With DFT (PBEsol), we obtain for InO7ScSi2 (Imma) a mean clamped-ion dielectric constant of 4.335 and a n_avg (long-wavelength limit, mean over directions) of 2.082.